| formula | symmetry | case | method | remark | ⁶⁹Ga principal hyperfine coupling constant (smallest in magnitude) [MHz] | middle principal value of A(⁶⁹Ga) by magnitude [MHz] | ⁶⁹Ga A-tensor eigenvalue of largest magnitude [MHz] |
|---|---|---|---|---|---|---|---|
| hexagonal GaN | - | iron substitutional on gallium next to a gallium-site vacancy, charge -3, spin 5/2, about C1 symmetry, nucleus: Ga with 4 N at 1.85 to 1.99 Å, 3.14 Å from the atom with the most spin | hybrid DFT (HSE06) | the isotropic part lacks core polarization | 17.2 | 17.9 | 22.3 |
| InGaZnO4 | P2/m | Zn on Ga's site, Ga and Zn ordered in rows, charge 0, spin 1/2, about Cs symmetry, nucleus: Ga with 5 O at 1.88 to 2.00 Å, 1.94 Å from the atom with the most spin | hybrid DFT (HSE06) | the isotropic part lacks core polarization | -66.4 | -68.8 | -70.8 |
| monoclinic Ga₂O₃ | - | nitrogen substitutional on oxygen next to a gallium-site vacancy, charge -1, spin 1/2, on the Ga site with 4 O at a mean 1.84 Å and the O site with 3 Ga at a mean 1.87 Å, about C1 symmetry, nucleus: Ga with 6 O at 1.93 to 2.05 Å, 2.9 Å from the atom with the most spin | hybrid DFT (HSE06) | this charge is never the stable one; the isotropic part lacks core polarization | 13.5 | 13.6 | 20.6 |